Computed values

hybrid DFT (HSE06) predicts that a germanium-on-arsenic substitution in BaCu6As2 [P4/mmm] (1 in 8) has an electronic density of states near the Fermi level (within about 0.4 eV) of 0.201 states/eV per atom.